r²SCAN+D3(BJ)-ATM run on KCaCO3F (P-6m2), (11-20) surface, 12.9 Å film finished: ionization potential = 6.0 eV
r2SCAN run on NaCl-type gallium mononitride, (001) surface plane, 6.3 Å thin film finished: ionization potential = 4.7 eV; vs measured: GaN (P63mc): ionisation energy = 7.5 eV (p-type; sum of electron affinity and band gap)
PBEsol run on H4NBr (P-43m), (110) surface plane, 8.4 Å thin film finished: ionization potential = 5.6 eV
WC run on BaCa2As2 (Cmc21), (100) surface plane, 9.3 Å thin film finished: ionization potential = 2.6 eV
r2SCAN run on cobaltic fluoride (R-3c), (10-10) surface plane, 7.4 Å thin film (remark: not the ground state) finished: ionization potential = 8.7 eV
optB86b-vdW run on WSTe (R3m), sheet, 1 layer (remark: doubtful) finished: ionization potential = 5.9 eV
PBEsol run on ordered In0.5Ga0.5Sb (P3m1), (11-20) surface plane, 8.9 Å thin film finished: ionization potential = 4.8 eV
r2SCAN run on chalcopyrite BeSnAs2 (I-42d), (110) surface plane, 11.9 Å thin film finished: ionization potential = 5.1 eV
PBEsol run on alpha-quartz silicon(IV) oxide (P3221), (0001) surface plane, 9.1 Å thin film finished: ionization potential = 8.4 eV; vs measured: SiO2 (amorphous): ionisation energy = 9.4 eV
LDA run on ZnSiO3 (C2/m), (100) surface, 17.8 Å film finished: ionization potential = 6.7 eV
PBE run on Sb4Se3Te3, sheet (remark: doubtful) finished: ionization potential = 5.0 eV
r2SCAN run on chalcopyrite MgSnAs2, (110) surface plane, 8.6 Å thin film finished: ionization potential = 5.4 eV